formula  symmetry  case  functional  remark  result
wurtzite ZnO  P63mc  C on Zn's site, charge +2, C relaxed off the site, no free-carrier scattering, 1e20 defects/cm³  HSE06 (partly with r2SCAN force constants) + T-matrix and Boltzmann transport  the same calculation in r2SCAN missed its lab check on dopants that give free carriers; the defect's scattering is probably a little low; the longest shear waves are probably too slow; rough, as an atom is too loosely held to be harmonic  mean phonon-defect scattering rate (0.5 THz) 0.47 ns⁻¹; mean phonon-defect scattering rate (1 THz) 20 ns⁻¹
zinc-blende GeSi  -  oxygen substitutional on germanium (O_Ge), ordered host, q = 0, O relaxes off-site to an interstitial-like position next to a vacancy, n_def = 1 × 10²⁰ cm⁻³  HSE06 (partly with r2SCAN force constants) + T-matrix and Boltzmann transport  the same calculation in r2SCAN missed its lab check; from a small supercell, whose images affect the defect strongly; the real, disordered material conducts heat much less well  mean phonon-defect scattering rate (0.5 THz) 0.062 ns⁻¹; mean phonon-defect scattering rate (1 THz) 1.1 ns⁻¹; mean phonon-defect scattering rate (1.5 THz) 9.5 ns⁻¹; mean phonon-defect scattering rate (2 THz) 86 ns⁻¹; mean phonon-defect scattering rate (3 THz) 83 ns⁻¹; mean phonon-defect scattering rate (4 THz) 120 ns⁻¹
rhombohedral indium gallium zinc oxide  R3m  titanium substitutional on gallium (Ti_Ga), ordered model, q = +1, n_def = 1×10²⁰ cm⁻³, without phonon-carrier scattering  HSE06 (partly with r2SCAN force constants) + T-matrix and Boltzmann transport  the same calculation in r2SCAN missed its lab check on dopants that give free carriers; the defect's scattering is probably a little low; the real, disordered material conducts heat much less well  mean phonon-defect scattering rate (0.5 THz) 0.0044 ns⁻¹; mean phonon-defect scattering rate (1 THz) 0.060 ns⁻¹; mean phonon-defect scattering rate (1.5 THz) 0.27 ns⁻¹; mean phonon-defect scattering rate (2 THz) 0.85 ns⁻¹; mean phonon-defect scattering rate (3 THz) 24 ns⁻¹; mean phonon-defect scattering rate (4 THz) 10 ns⁻¹
aluminum arsenide  -  beryllium substitutional on aluminum (Be_Al), defect charge -1, concentration 1e20 cm⁻³, carrier-phonon scattering not included  r2SCAN + T-matrix and Boltzmann transport  this method missed its lab check on dopants that give free carriers; the defect's scattering is probably a little low  mean phonon-defect scattering rate (0.5 THz) 0.0013 ns⁻¹; mean phonon-defect scattering rate (1 THz) 0.026 ns⁻¹; mean phonon-defect scattering rate (1.5 THz) 0.18 ns⁻¹; mean phonon-defect scattering rate (2 THz) 0.84 ns⁻¹; mean phonon-defect scattering rate (3 THz) 11 ns⁻¹; mean phonon-defect scattering rate (4 THz) 16 ns⁻¹
zinc-blende boron phosphide  F-43m  tin substitutional on boron (Sn_B), defect charge +1, concentration 1e20 cm⁻³, carrier-phonon scattering not included  r2SCAN + T-matrix and Boltzmann transport  this method missed its lab check on dopants that give free carriers  mean phonon-defect scattering rate (1.5 THz) 0.60 ns⁻¹; mean phonon-defect scattering rate (2 THz) 2.6 ns⁻¹; mean phonon-defect scattering rate (3 THz) 54 ns⁻¹; mean phonon-defect scattering rate (4 THz) 590 ns⁻¹; mean phonon-defect scattering rate (6 THz) 63 ns⁻¹; mean phonon-defect scattering rate (8 THz) 110 ns⁻¹
bixbyite In2O3  Ia-3  Mo on In's site, C2-symmetric In site, charge +3, no free-carrier scattering, 1e20 defects/cm³  PBEsol (partly with r2SCAN force constants) + T-matrix and Boltzmann transport  the same calculation in r2SCAN missed its lab check on dopants that give free carriers; the defect's scattering is probably a little low  mean phonon-defect scattering rate (0.5 THz) 0.098 ns⁻¹; mean phonon-defect scattering rate (1 THz) 1.4 ns⁻¹; mean phonon-defect scattering rate (1.5 THz) 7.0 ns⁻¹; mean phonon-defect scattering rate (2 THz) 27 ns⁻¹; mean phonon-defect scattering rate (3 THz) 120 ns⁻¹; mean phonon-defect scattering rate (4 THz) 120 ns⁻¹
m-hafnium oxide  -  carbon substitutional on hafnium (C_Hf), charge state -4, off-site C (interstitial–vacancy-like), free-carrier scattering neglected, defect concentration 1×10²⁰ cm⁻³  HSE06 (partly with r2SCAN force constants) + T-matrix and Boltzmann transport  the same calculation in r2SCAN missed its lab check on dopants that give free carriers; the defect's scattering is probably a little low; the host's anharmonic force constants fit less well than usual  mean phonon-defect scattering rate (1.5 THz) 23 ns⁻¹; mean phonon-defect scattering rate (2 THz) 81 ns⁻¹; mean phonon-defect scattering rate (3 THz) 150 ns⁻¹; mean phonon-defect scattering rate (4 THz) 140 ns⁻¹; mean phonon-defect scattering rate (6 THz) 170 ns⁻¹; mean phonon-defect scattering rate (8 THz) 190 ns⁻¹
3C-SiC  F-43m  Cd on C's site, charge +4, no free-carrier scattering, 1e20 defects/cm³  PBEsol (partly with r2SCAN force constants) + T-matrix and Boltzmann transport  the same calculation in r2SCAN missed its lab check on dopants that give free carriers; the defect's scattering is probably a little low; from a small supercell, whose images affect the defect strongly  mean phonon-defect scattering rate (2 THz) 12 ns⁻¹; mean phonon-defect scattering rate (3 THz) 6.0 ns⁻¹; mean phonon-defect scattering rate (4 THz) 12 ns⁻¹; mean phonon-defect scattering rate (6 THz) 48 ns⁻¹; mean phonon-defect scattering rate (8 THz) 150 ns⁻¹; mean phonon-defect scattering rate (12 THz) 140 ns⁻¹
magnesium oxide  -  carbon substitutional on oxygen (C_O), defect conc. 1E20/cm³, zero charge, 2 unpaired e⁻  PBEsol (partly with r2SCAN force constants) + T-matrix and Boltzmann transport  the same calculation in r2SCAN missed its lab check; leaves out scattering by the defect's spin or reorientation; the change in the bonds probably reaches beyond the atoms calculated  mean phonon-defect scattering rate (2 THz) 0.55 ns⁻¹; mean phonon-defect scattering rate (3 THz) 3.0 ns⁻¹; mean phonon-defect scattering rate (4 THz) 11 ns⁻¹; mean phonon-defect scattering rate (6 THz) 56 ns⁻¹; mean phonon-defect scattering rate (8 THz) 91 ns⁻¹; mean phonon-defect scattering rate (12 THz) 120 ns⁻¹
β-silicon nitride  P63/m  arsenic substitutional on nitrogen (As_N), N Wyckoff site 6h, +2 charge state, As displaced into a vacancy-interstitial-like configuration, defect density 1 × 10²⁰ cm⁻³, without phonon-carrier scattering  r2SCAN + T-matrix and Boltzmann transport  this method missed its lab check on dopants that give free carriers; the defect's scattering is probably a little low; this method makes the pure crystal's conductivity far too high  mean phonon-defect scattering rate (2 THz) 12 ns⁻¹; mean phonon-defect scattering rate (3 THz) 290 ns⁻¹; mean phonon-defect scattering rate (4 THz) 380 ns⁻¹; mean phonon-defect scattering rate (6 THz) 210 ns⁻¹; mean phonon-defect scattering rate (8 THz) 180 ns⁻¹; mean phonon-defect scattering rate (12 THz) 190 ns⁻¹
cubic BAs  F-43m  Sb on As's site, neutral, 1e20 defects/cm³  PBEsol (partly with r2SCAN force constants) + T-matrix and Boltzmann transport  the same calculation in r2SCAN missed its lab check  mean phonon-defect scattering rate (1.5 THz) 0.13 ns⁻¹; mean phonon-defect scattering rate (2 THz) 0.52 ns⁻¹; mean phonon-defect scattering rate (3 THz) 6.7 ns⁻¹; mean phonon-defect scattering rate (4 THz) 65 ns⁻¹; mean phonon-defect scattering rate (6 THz) 26 ns⁻¹; mean phonon-defect scattering rate (8 THz) 18 ns⁻¹
wurtzite AlN  P63mc  P on Al's site, charge +2, no free-carrier scattering, 1e20 defects/cm³  r2SCAN + T-matrix and Boltzmann transport  this method missed its lab check on dopants that give free carriers; the defect's scattering is probably a little low  mean phonon-defect scattering rate (2 THz) 0.044 ns⁻¹; mean phonon-defect scattering rate (3 THz) 0.30 ns⁻¹; mean phonon-defect scattering rate (4 THz) 1.2 ns⁻¹; mean phonon-defect scattering rate (6 THz) 10 ns⁻¹; mean phonon-defect scattering rate (8 THz) 53 ns⁻¹; mean phonon-defect scattering rate (12 THz) 65 ns⁻¹
wurtzite beryllium oxide  P63mc  boron substitutional on beryllium (B_Be), q = -1, B relaxed off-site, no electron–phonon scattering, defect density 1e20 cm⁻³  r2SCAN + T-matrix and Boltzmann transport  this method missed its lab check on dopants that give free carriers; the defect's scattering is probably a little low  mean phonon-defect scattering rate (3 THz) 7.0 ns⁻¹; mean phonon-defect scattering rate (4 THz) 52 ns⁻¹; mean phonon-defect scattering rate (6 THz) 130 ns⁻¹; mean phonon-defect scattering rate (8 THz) 140 ns⁻¹; mean phonon-defect scattering rate (12 THz) 150 ns⁻¹; mean phonon-defect scattering rate (16 THz) 170 ns⁻¹
rutile germanium dioxide  P42/mnm  hafnium substitutional on germanium (Hf_Ge), charge q = 0, n_def = 1×10²⁰ cm⁻³  PBEsol (partly with r2SCAN force constants) + T-matrix and Boltzmann transport  the same calculation in r2SCAN missed its lab check  mean phonon-defect scattering rate (1.5 THz) 22 ns⁻¹; mean phonon-defect scattering rate (2 THz) 18 ns⁻¹; mean phonon-defect scattering rate (3 THz) 47 ns⁻¹; mean phonon-defect scattering rate (4 THz) 110 ns⁻¹; mean phonon-defect scattering rate (6 THz) 64 ns⁻¹; mean phonon-defect scattering rate (8 THz) 70 ns⁻¹
zinc-blende boron nitride  -  carbon substitutional on nitrogen (C_N), defect charge -1, concentration 1e20 cm⁻³, carrier-phonon scattering not included  PBEsol (partly with r2SCAN force constants) + T-matrix and Boltzmann transport  the same calculation in r2SCAN missed its lab check on dopants that give free carriers; the defect's scattering is probably a little low  mean phonon-defect scattering rate (3 THz) 0.0016 ns⁻¹; mean phonon-defect scattering rate (4 THz) 0.0057 ns⁻¹; mean phonon-defect scattering rate (6 THz) 0.033 ns⁻¹; mean phonon-defect scattering rate (8 THz) 0.10 ns⁻¹; mean phonon-defect scattering rate (12 THz) 0.44 ns⁻¹; mean phonon-defect scattering rate (16 THz) 1.6 ns⁻¹
rutile tin dioxide  P42/mnm  tantalum substitutional on tin (Ta_Sn), defect charge +1, concentration 1e20 cm⁻³, carrier-phonon scattering not included  r2SCAN + T-matrix and Boltzmann transport  this method missed its lab check on dopants that give free carriers; the defect's scattering is probably a little low  mean phonon-defect scattering rate (1.5 THz) 0.81 ns⁻¹; mean phonon-defect scattering rate (2 THz) 6.8 ns⁻¹; mean phonon-defect scattering rate (3 THz) 58 ns⁻¹; mean phonon-defect scattering rate (4 THz) 41 ns⁻¹; mean phonon-defect scattering rate (6 THz) 29 ns⁻¹; mean phonon-defect scattering rate (8 THz) 72 ns⁻¹
indium nitride  -  zinc substitutional on indium (Zn_In), defect charge -1, concentration 1e20 cm⁻³, carrier-phonon scattering not included  r2SCAN + T-matrix and Boltzmann transport  this method missed its lab check on dopants that give free carriers; the defect's scattering is probably a little low  mean phonon-defect scattering rate (0.5 THz) 0.0058 ns⁻¹; mean phonon-defect scattering rate (1 THz) 0.10 ns⁻¹; mean phonon-defect scattering rate (1.5 THz) 0.57 ns⁻¹; mean phonon-defect scattering rate (2 THz) 2.1 ns⁻¹; mean phonon-defect scattering rate (3 THz) 25 ns⁻¹; mean phonon-defect scattering rate (4 THz) 24 ns⁻¹
germanium  -  bromine substitutional (Br_Ge), defect charge +1, concentration 1e20 cm⁻³, carrier-phonon scattering not included  r2SCAN + T-matrix and Boltzmann transport  this method missed its lab check on dopants that give free carriers; rough, as its electronic state depends on the k-points; rough, as an atom is too loosely held to be harmonic  mean phonon-defect scattering rate (0.5 THz) 0.17 ns⁻¹; mean phonon-defect scattering rate (1 THz) 4.4 ns⁻¹; mean phonon-defect scattering rate (1.5 THz) 110 ns⁻¹; mean phonon-defect scattering rate (2 THz) 97 ns⁻¹; mean phonon-defect scattering rate (3 THz) 90 ns⁻¹; mean phonon-defect scattering rate (4 THz) 76 ns⁻¹
AlSb  F-43m  interstitial O, charge -2, no free-carrier scattering, 1e20 defects/cm³  HSE06 (partly with r2SCAN force constants) + T-matrix and Boltzmann transport  the same calculation in r2SCAN missed its lab check on dopants that give free carriers; the defect's scattering is probably a little low  mean phonon-defect scattering rate (0.5 THz) 0.18 ns⁻¹; mean phonon-defect scattering rate (1 THz) 3.3 ns⁻¹; mean phonon-defect scattering rate (1.5 THz) 31 ns⁻¹; mean phonon-defect scattering rate (2 THz) 94 ns⁻¹; mean phonon-defect scattering rate (3 THz) 120 ns⁻¹
cubic carbon  Fd-3m  gold substitutional (Au_C), charge state -1, 2 unpaired electrons, free-carrier scattering neglected, defect concentration 1 × 10²⁰ cm⁻³  HSE06 (partly with r2SCAN force constants) + T-matrix and Boltzmann transport  the same calculation in r2SCAN missed its lab check on dopants that give free carriers; leaves out scattering by the defect's spin or reorientation; rough, as its spin state depends on the k-points  mean phonon-defect scattering rate (4 THz) 100 ns⁻¹; mean phonon-defect scattering rate (6 THz) 100 ns⁻¹; mean phonon-defect scattering rate (8 THz) 77 ns⁻¹; mean phonon-defect scattering rate (12 THz) 210 ns⁻¹; mean phonon-defect scattering rate (16 THz) 170 ns⁻¹; mean phonon-defect scattering rate (24 THz) 130 ns⁻¹
alpha-alumina  -  germanium substitutional on aluminum (Ge_Al), defect charge +1, concentration 1e20 cm⁻³, carrier-phonon scattering not included  PBEsol (partly with r2SCAN force constants) + T-matrix and Boltzmann transport  the same calculation in r2SCAN missed its lab check on dopants that give free carriers; the defect's scattering is probably a little low  mean phonon-defect scattering rate (2 THz) 0.27 ns⁻¹; mean phonon-defect scattering rate (3 THz) 1.8 ns⁻¹; mean phonon-defect scattering rate (4 THz) 8.6 ns⁻¹; mean phonon-defect scattering rate (6 THz) 120 ns⁻¹; mean phonon-defect scattering rate (8 THz) 82 ns⁻¹; mean phonon-defect scattering rate (12 THz) 64 ns⁻¹
monoclinic zirconia  P21/c  aluminum substitutional on zirconium (Al_Zr), defect charge -1, concentration 1e20 cm⁻³, carrier-phonon scattering not included  PBEsol (partly with r2SCAN force constants) + T-matrix and Boltzmann transport  the same calculation in r2SCAN missed its lab check on dopants that give free carriers; the defect's scattering is probably a little low; the host's anharmonic force constants fit less well than usual  mean phonon-defect scattering rate (1.5 THz) 2.2 ns⁻¹; mean phonon-defect scattering rate (2 THz) 6.7 ns⁻¹; mean phonon-defect scattering rate (3 THz) 41 ns⁻¹; mean phonon-defect scattering rate (4 THz) 88 ns⁻¹; mean phonon-defect scattering rate (6 THz) 100 ns⁻¹; mean phonon-defect scattering rate (8 THz) 130 ns⁻¹
zinc-blende GaP  F-43m  Cu on Ga's site, charge -2, no free-carrier scattering, 1e20 defects/cm³  PBEsol (partly with r2SCAN force constants) + T-matrix and Boltzmann transport  the same calculation in r2SCAN missed its lab check on dopants that give free carriers; the defect's scattering is probably a little low; the change in the bonds probably reaches beyond the atoms calculated  mean phonon-defect scattering rate (0.5 THz) 0.0036 ns⁻¹; mean phonon-defect scattering rate (1 THz) 0.061 ns⁻¹; mean phonon-defect scattering rate (1.5 THz) 0.40 ns⁻¹; mean phonon-defect scattering rate (2 THz) 2.0 ns⁻¹; mean phonon-defect scattering rate (3 THz) 15 ns⁻¹
zinc-blende AlP  F-43m  Sb on Al's site, neutral, 1e20 defects/cm³  PBEsol (partly with r2SCAN force constants) + T-matrix and Boltzmann transport  the same calculation in r2SCAN missed its lab check; from a small supercell, whose images affect the defect strongly; the force constants are rough  mean phonon-defect scattering rate (1 THz) 10 ns⁻¹; mean phonon-defect scattering rate (1.5 THz) 850 ns⁻¹; mean phonon-defect scattering rate (2 THz) 81 ns⁻¹; mean phonon-defect scattering rate (3 THz) 150 ns⁻¹; mean phonon-defect scattering rate (4 THz) 89 ns⁻¹; mean phonon-defect scattering rate (6 THz) 67 ns⁻¹
zinc-blende GaAs  F-43m  interstitial Li, charge +1, no free-carrier scattering, 1e20 defects/cm³  PBEsol (partly with r2SCAN force constants) + T-matrix and Boltzmann transport  the same calculation in r2SCAN missed its lab check on dopants that give free carriers; the defect's scattering is probably a little low  mean phonon-defect scattering rate (0.5 THz) 0.0034 ns⁻¹; mean phonon-defect scattering rate (1 THz) 0.090 ns⁻¹; mean phonon-defect scattering rate (1.5 THz) 1.2 ns⁻¹; mean phonon-defect scattering rate (2 THz) 13 ns⁻¹; mean phonon-defect scattering rate (3 THz) 40 ns⁻¹; mean phonon-defect scattering rate (4 THz) 8.3 ns⁻¹
indium phosphide  -  tellurium substitutional on phosphorus (Te_P), defect charge +1, concentration 1e20 cm⁻³, carrier-phonon scattering not included  r2SCAN + T-matrix and Boltzmann transport  this method missed its lab check on dopants that give free carriers; the defect's scattering is probably a little low  mean phonon-defect scattering rate (0.5 THz) 0.052 ns⁻¹; mean phonon-defect scattering rate (1 THz) 2.1 ns⁻¹; mean phonon-defect scattering rate (1.5 THz) 71 ns⁻¹; mean phonon-defect scattering rate (2 THz) 36 ns⁻¹; mean phonon-defect scattering rate (3 THz) 18 ns⁻¹
corundum-type gallium oxide  -  phosphorus substitutional on gallium (P_Ga), charge q = 0, n_def = 1×10²⁰ cm⁻³  r2SCAN + T-matrix and Boltzmann transport  this method missed its lab check  mean phonon-defect scattering rate (1.5 THz) 1.4 ns⁻¹; mean phonon-defect scattering rate (2 THz) 4.8 ns⁻¹; mean phonon-defect scattering rate (3 THz) 50 ns⁻¹; mean phonon-defect scattering rate (4 THz) 100 ns⁻¹; mean phonon-defect scattering rate (6 THz) 100 ns⁻¹; mean phonon-defect scattering rate (8 THz) 130 ns⁻¹
indium arsenide  -  zirconium substitutional on indium (Zr_In), defect charge +1, concentration 1e20 cm⁻³, carrier-phonon scattering not included  PBEsol (partly with r2SCAN force constants) + T-matrix and Boltzmann transport  the same calculation in r2SCAN missed its lab check on dopants that give free carriers; the defect's scattering is probably a little low; the host's gap nearly or wholly closes in this functional  mean phonon-defect scattering rate (0.5 THz) 0.33 ns⁻¹; mean phonon-defect scattering rate (1 THz) 14 ns⁻¹; mean phonon-defect scattering rate (1.5 THz) 54 ns⁻¹; mean phonon-defect scattering rate (2 THz) 38 ns⁻¹
wurtzite GaN  P63mc  interstitial H, charge +1, no free-carrier scattering, 1e20 defects/cm³  HSE06 (partly with r2SCAN force constants) + T-matrix and Boltzmann transport  the same calculation in r2SCAN missed its lab check on dopants that give free carriers; the defect's scattering is probably a little low; rough, as an atom is too loosely held to be harmonic  mean phonon-defect scattering rate (1 THz) 0.65 ns⁻¹; mean phonon-defect scattering rate (1.5 THz) 5.0 ns⁻¹; mean phonon-defect scattering rate (2 THz) 33 ns⁻¹; mean phonon-defect scattering rate (3 THz) 170 ns⁻¹; mean phonon-defect scattering rate (4 THz) 72 ns⁻¹; mean phonon-defect scattering rate (6 THz) 58 ns⁻¹
silicon  -  copper substitutional (Cu_Si), defect charge -1, concentration 1e20 cm⁻³, carrier-phonon scattering not included  HSE06 (partly with r2SCAN force constants) + T-matrix and Boltzmann transport  the same calculation in r2SCAN missed its lab check on dopants that give free carriers; rough, as its electronic state depends on the k-points; the force constants are rough  mean phonon-defect scattering rate (1 THz) 1.9 ns⁻¹; mean phonon-defect scattering rate (1.5 THz) 18 ns⁻¹; mean phonon-defect scattering rate (2 THz) 220 ns⁻¹; mean phonon-defect scattering rate (3 THz) 230 ns⁻¹; mean phonon-defect scattering rate (4 THz) 160 ns⁻¹; mean phonon-defect scattering rate (6 THz) 120 ns⁻¹
zinc telluride  -  cadmium substitutional on zinc (Cd_Zn), charge q = 0, n_def = 1×10²⁰ cm⁻³  PBEsol (partly with r2SCAN force constants) + T-matrix and Boltzmann transport  the same calculation in r2SCAN missed its lab check; a lower structure may have been missed; this charge state may not be the stable one  mean phonon-defect scattering rate (0.5 THz) 0.036 ns⁻¹; mean phonon-defect scattering rate (1 THz) 4.1 ns⁻¹; mean phonon-defect scattering rate (1.5 THz) 33 ns⁻¹; mean phonon-defect scattering rate (2 THz) 17 ns⁻¹